When Be on C's site in 4H-SiC (P63mc) (4H polytype, charge -1, C1 but nearly C3v symmetry) is calculated with r²SCAN, the average distance between the defect Be atom and 4 neighboring Si atoms is 1.989 angstrom and the net spin magnetic moment is 1 μ_B.